Crystal; Symmetry; Method; G_Hill [GPa]; Young's modulus (Voigt–Reuss–Hill average) [GPa]; Highest Gamma-point phonon wavenumber of the calculated cell [cm⁻¹]; Enthalpy of mixing ΔH_mix from the I4/mmm end members RbAuO and CsAuO [meV atom⁻¹]; Poisson's ratio (Voigt–Reuss–Hill average); Polycrystalline longitudinal sound velocity [km s⁻¹]
ordered Cs0.5Rb0.5AuO; #71; MACE-MPA-0 (machine-learned potential); 9.91; 26.20; 488.6; 5.024; 0.322; 2.389